We ran r2SCAN meta-GGA on Ga4Cu2Mg (C2/m) and found that its atomic volume is 15.8 Å³ per atom.

We ran r2SCAN+rVV10 on Bi3Ca6O (Cmc21) and found that its atomic volume is 33.0 Å³ per atom.